LiMgSeI (space group R3m) by mBJ (remark: doubtful) → hole effective mass (harmonic mean over directions) 0.906 m₀
Ca2TeF2 (space group I4/mmm) by DFT-r2SCAN → hole effective mass (harmonic mean over directions) 0.518 m₀
ZrNiCu2O4 (space group P2/m) by PBEsol+SOC → hole effective mass (harmonic mean over directions) 1.210 m₀, maximum spin magnetic moment on a single atom 1.483 μB, max. abs. orbital moment on a single atom 0.126 μB
Na2Pb2S3 (space group C2/m) by optB88-vdW (remark: doubtful) → hole effective mass (harmonic mean over directions) 0.448 m₀
HfZr2PtS8 (space group C2/m) by MVS → hole effective mass (harmonic mean over directions) 0.597 m₀
TiRb2Cl2Br4 (space group C2/m) by DFT-PBEsol (remark: doubtful) → hole effective mass (harmonic mean over directions) 1.718 m₀
WPtPbO6 (space group P312) by DFT (LDA) → hole effective mass (harmonic mean over directions) 0.675 m₀, Hill shear modulus 41.30 GPa, Young's modulus (Voigt–Reuss–Hill average) 110.1 GPa, C11 217.8 GPa, C12 127.9 GPa
HfCaN2 (space group I-42d) by LAK → hole effective mass (harmonic mean over directions) 1.385 m₀
InAlBP3 (space group Pmn21) by TASK → hole effective mass (harmonic mean over directions) 0.277 m₀
In2TlH3F6 (space group C2/m) by DFT (LDA) (remark: doubtful) → hole effective mass (harmonic mean over directions) 2.057 m₀
MoMg3P4 (space group Pmn21) by optB86b-vdW (remark: doubtful) → hole effective mass (harmonic mean over directions) 0.758 m₀
NaLiPdF6 (space group P312) by DFT-r2SCAN (remark: doubtful) → hole effective mass (harmonic mean over directions) 5.911 m₀
BaPO3 (space group R3m) by r²SCAN+D4 (remark: doubtful) → hole effective mass (harmonic mean over directions) 6.575 m₀
Sc2Cl2I3Br (space group P1) by r²SCAN+D3(BJ) → hole effective mass (harmonic mean over directions) 0.989 m₀, highest zone-center phonon frequency of the computed cell 311.5 cm⁻¹, ΔH_mix relative to ScClI2 (C2/m) and ScClBr2 (C2/m) 2.873 meV atom⁻¹
Mg3BaS4 (space group P63/mmc) by optB88-vdW → hole effective mass (harmonic mean over directions) 0.441 m₀
Rb2KTeF (space group P4/mmm) by DFT-PBEsol → hole effective mass (harmonic mean over directions) 0.575 m₀, Hill shear modulus 13.30 GPa, Young's modulus (Voigt–Reuss–Hill average) 32.94 GPa, C11 44.41 GPa, C12 7.59 GPa
ZnLiNO4 (space group I-4) by AM05 (remark: doubtful) → hole effective mass (harmonic mean over directions) 3.485 m₀
Ta2ScLaO8 (space group C2) by SG4 (remark: doubtful) → hole effective mass (harmonic mean over directions) 2.456 m₀
Zn4BeSe5 (space group I-4) by PBEsol+D3(BJ) → hole effective mass (harmonic mean over directions) 0.264 m₀
Cd5SrSe6 (space group C2/m) by DFT-PBEsol (remark: doubtful) → hole effective mass (harmonic mean over directions) 0.415 m₀
WBa3O6 (space group C2/m) by AM05 → hole effective mass (harmonic mean over directions) 1.893 m₀
GeHfO3 (space group P21/m) by DFT-PBEsol (remark: doubtful) → hole effective mass (harmonic mean over directions) 1.442 m₀
NaCl-type CsF, under biaxial strain of +2.25% in the (001) plane by vdW-DF2 → hole effective mass (harmonic mean over directions) 2.041 m₀, E_strained − E_unstrained 5.540 meV atom⁻¹, ⟨σ∥⟩ (tension positive) 1.267 GPa
Al3AgAs2Se2 (space group P-4m2) by r²SCAN+SOC → hole effective mass (harmonic mean over directions) 0.389 m₀